Task: estimate the r2SCAN with HSE06 band edges result for ZnInAlO4 (Cmcm).
Answer: p-type limit of EF − EV 1.13 eV and n-type doping limit below the CBM -0.22 eV

Q: What does r2SCAN+rVV10 with HSE06 band edges give for MgCdZn2Se4 (I-42m)?
A: The p-type limit of EF − EV is -0.10 eV and the n-type doping limit below the CBM is -0.21 eV.

Task: estimate the r2SCAN+rVV10 with HSE06 band edges result for monoclinic ordered Cd0.5Zn0.5Te (Cm) (remark: only lower bounds).
Answer: p-type limit of EF − EV -0.48 eV and n-type doping limit below the CBM 0.13 eV

Task: estimate the r2SCAN with HSE06 band edges result for tetragonal Cu2AlBSe4 (I-4).
Answer: p-type limit of EF − EV -0.42 eV and n-type doping limit below the CBM 1.89 eV

Q: What does r2SCAN with HSE06 band edges give for orthorhombic scandium(III) selenide (Fddd)?
A: The p-type limit of EF − EV is 0.18 eV and the n-type doping limit below the CBM is -0.72 eV.

Task: estimate the r2SCAN with HSE06 band edges result for skutterudite CeFe4P12 (remark: only lower bounds).
Answer: p-type limit of EF − EV -0.11 eV and n-type doping limit below the CBM 0.09 eV

Q: What does r2SCAN with HSE06 band edges give for orthorhombic yttrium sulfide (Pnma)?
A: The p-type limit of EF − EV is 0.18 eV and the n-type doping limit below the CBM is -1.31 eV.

Task: estimate the r2SCAN with HSE06 band edges result for Al6Ge5 (R-3c).
Answer: p-type limit of EF − EV -0.30 eV and n-type doping limit below the CBM 0.09 eV

Q: What does r2SCAN with HSE06 band edges give for tetragonal strontium stannate (I4/mcm)?
A: The p-type limit of EF − EV is 0.92 eV and the n-type doping limit below the CBM is -0.98 eV.

Q: What does r2SCAN+rVV10 with HSE06 band edges give for tetragonal zinc tin selenide (Zn2SnSe4) (I-4)?
A: The p-type limit of EF − EV is 0.38 eV and the n-type doping limit below the CBM is -0.01 eV.

Task: estimate the r2SCAN+rVV10 with HSE06 band edges result for rhombohedral TeSe2 (R-3m).
Answer: p-type limit of EF − EV 0.09 eV and n-type doping limit below the CBM -0.26 eV

Task: estimate the r2SCAN with HSE06 band edges result for orthorhombic ordered Mg0.5Zn0.5O (Pmc21).
Answer: p-type limit of EF − EV 0.26 eV and n-type doping limit below the CBM -1.14 eV